Simulation summary

When the β-Ga$_2$O$_3$/β-Al$_{0.25}$Ga$_{1.75}$O$_3$ interface grown on β-Ga$_2$O$_3$(001) is calculated with a dielectric-dependent hybrid+SOC, the electron barrier from the first layer into the second is 0.177 eV, the calculated first layer's gap is 5.041 eV and the calculated second layer's gap is 5.231 eV.